Computed values

activated complex through which SiH4 oxidatively adds to PtCl2(CO) in the gas phase to yield PtH(SiH3)Cl2(CO), step 2 of 2 on the singlet surface by ωB97X-D3(BJ) → Si-H distance (bond that the reaction breaks) 2.05 Å, Si-H Mayer bond order (bond that the reaction breaks) 0.21, Pt-Si distance (bond that the reaction forms) 2.34 Å, Pt-Si Mayer bond order (bond that the reaction forms) 0.84, Pt-H distance (bond that the reaction forms) 1.58 Å, Pt-H Mayer bond order (bond that the reaction forms) 0.67
ZrCl4 adsorbed on non-crystalline SiO2 after drying, with strained, exposed Si atoms and 1.4 free OH per square nanometre, not dissociated, surface concentration 0.69E14 cm-2 by ωB97M-V//r²SCAN+rVV10 (remark: the same calculation in r2SCAN+rVV10 missed its lab check; one small patch, and a learned potential made the glass; the surface is metastable, as it has a lower form; at best metastable, as a reacted form is lower in r2SCAN+rVV10) → adsorption energy (negative if bound) -1.16 eV